Simulation summary

- Ce-doped Pbcn HfO2 (6.25 cat.% Ce), film constrained in plane to the (111) net of the polar phase, biaxially strained by +2%, own lowest-energy orientation, alloy modeled by one Hf30Ce2O64 SQS: r2SCAN+rVV10 effective coordination number of Ce 6.1, mean bond length of Ce 2.256 Å, effective coordination number of Hf 5.9, mean bond length of Hf 2.093 Å, effective coordination number of O 2.9, mean bond length of O 2.100 Å
- polar orthorhombic ZrO2 with Ce substituting for 6.25% of the cations, (001) film, +1% biaxial strain, one Zr30Ce2O64 SQS: r2SCAN+rVV10 effective coordination number of Ce 6.7, mean bond length of Ce 2.275 Å, effective coordination number of Zr 6.7, mean bond length of Zr 2.155 Å, effective coordination number of O 3.4, mean bond length of O 2.159 Å
- polar orthorhombic Hf0.5Zr0.5O2 with Ce substituting for 12.5% of the cations, (111) film, -2% biaxial strain, one Hf14Zr14Ce4O64 SQS: r2SCAN+rVV10 effective coordination number of Ce 6.8, mean bond length of Ce 2.260 Å, effective coordination number of Hf 6.7, mean bond length of Hf 2.123 Å, effective coordination number of Zr 6.7, mean bond length of Zr 2.136 Å
- polar orthorhombic HfO2 with Ce substituting for 12.5% of the cations, (111) film, 0% biaxial strain, one Hf28Ce4O64 SQS: r2SCAN+rVV10 effective coordination number of Ce 6.7, mean bond length of Ce 2.268 Å, effective coordination number of Hf 6.8, mean bond length of Hf 2.136 Å, effective coordination number of O 3.4, mean bond length of O 2.147 Å
- ZrO2:Ce (12.5 cat%) in the monoclinic P21/c phase, film constrained in plane to the (001) net of the polar phase, biaxially strained by +2%, own lowest-energy orientation, alloy modeled by one Zr28Ce4O64 SQS: r2SCAN+rVV10 effective coordination number of Ce 6.6, mean bond length of Ce 2.258 Å, effective coordination number of Zr 6.6, mean bond length of Zr 2.145 Å, effective coordination number of O 3.4, mean bond length of O 2.159 Å
- polar orthorhombic Hf0.5Zr0.5O2 with Ce substituting for 6.25% of the cations, (111) film, -1% biaxial strain, one Hf15Zr15Ce2O64 SQS: r2SCAN+rVV10 effective coordination number of Ce 6.7, mean bond length of Ce 2.258 Å, effective coordination number of Hf 6.8, mean bond length of Hf 2.129 Å, effective coordination number of Zr 6.8, mean bond length of Zr 2.141 Å
- monoclinic (P21/c) Hf0.5Zr0.5O2 with Y on 6.25% of the cation sites, Ce on 3.12% of the cation sites and compensating vacancies on 1.56% of the O sites, stress-free, one quasi-random Zr15Hf14Y2CeO63 cell: r2SCAN+rVV10 effective coordination number of Ce 6.3, mean bond length of Ce 2.254 Å, effective coordination number of O 3.4, mean bond length of O 2.141 Å